{"compound": "1T-HfS2", "space_group": "P-3m1", "system": "-3% biaxial strain in the (0001) plane", "method": "LDA", "average volume per atom [Å³/atom]": 19.6}
{"compound": "Sc2GeHfO7", "space_group": "Cm, No. 8", "method": "MACE-MPA-0 (machine-learned potential)", "Voigt–Reuss–Hill shear modulus [GPa]": 42.67, "Hill Young's modulus EH [GPa]": 115.0, "Hill-averaged Poisson ratio": 0.348, "polycrystalline longitudinal sound velocity [km s⁻¹]": 6.103, "transverse sound velocity vt of the polycrystalline aggregate [km s⁻¹]": 2.944, "Debye temperature derived from elastic moduli [K]": 409.9}